DFT results

HCOO adsorbed on Ir(100) by RPBE//rev-vdW-DF2 (remark: the same calculation in rev-vdW-DF2 missed its lab check) → E$_{form}$ (ref. H$_{2}$O(g), CH$_{4}$(g), H$_{2}$(g)) 1.82 eV
Rh(CO)/RhSi(011) (MnP-type, b < a < c setting, Si-terminated) with 15.2 Si/nm² preadsorbed, in-plane cell area 1.58 nm² by r2SCAN+rVV10//rev-vdW-DF2 (remark: the same calculation in rev-vdW-DF2 missed its lab check on clean surfaces) → reaction energy to form it from solid rhodium and gaseous CH$_{4}$, H$_{2}$O and H$_{2}$ 0.39 eV, coverage-induced change in adsorption energy from the clean surface (positive if weaker) -1.15 eV